Computed values

Within ωB97X-D3(BJ), the gas-phase protolysis InF3 + H2O2 → In(OOH)F2 + HF is found to have a In-O distance (new bond in the first product) of 2.01 Å, a In-O Mayer bond order (new bond in the first product) of 1.04, a Hirshfeld charge on the In in the first product of 0.90 e, a H-F distance (new bond in the second product) of 0.93 Å and a H-F Mayer bond order (new bond in the second product) of 0.97.
the third transition state in the aqueous cleavage of the In-O bond of In(OH)2(H2O)-OZn(OH)(H2O)2 (a cluster model of an oxide of In, Ga, Zn or Sn, such as IGZO or ITO) by F⁻ (3 further explicit waters, etchant at 1 mol/L, a path on which the metal first binds the new group; at this point: In-O breaks) was studied in B3LYP-D4/C-PCM, where its In-O distance (bond to the leaving group) equals 3.167 Å and its magnitude of the imaginary frequency equals 74 cm-1.
the transition state for anionic OH⁻ cleavage of the In-O bond in the In₂O₃ model cluster InCl₂(H₂O)-OIn(OH)₂(H₂O), in aqueous solution (3 further explicit waters, etchant at 1 mol/L, hydrolysis; at this point: In-O breaks) was studied in B3LYP-D4/C-PCM, where its In-O distance (bond to the leaving group) equals 3.058 Å and its magnitude of the imaginary frequency equals 85 cm-1.